Compound, Symmetry, System, Method, Work function φ [eV]
PtPd8Sn2, "Immm, orthorhombic", "(001) face, 5.9 Å film", DFT (PBEsol), 4.91
Pt2Ni5Ga2, "C2/m, monoclinic", "(100) face, 10.5 Å film", WC, 4.25
WCoGe, "P-62m, hexagonal", "(10-10) face, 20.7 Å film", DFT-LDA, 4.45
Nb4Au, "C2/m, monoclinic", "(100) face, 13.4 Å film", HSEsol, 3.52
ZrWCoSi2, "I-4m2, tetragonal", "(100) face, 3.7 Å film", BEEF-vdW, 4.46
Au3Sn2Bi2, "C2/m, monoclinic", "(110) face, 12.1 Å film", HISS, 4.59
Nb2Si, "I4/mcm, tetragonal", "(101) face, 3.9 Å film", HSE12s, 3.99
CN, -, "thin (010)-oriented layer, about 11 Å thick, with Ge for the outermost C", PBEsol+SOC, 4.87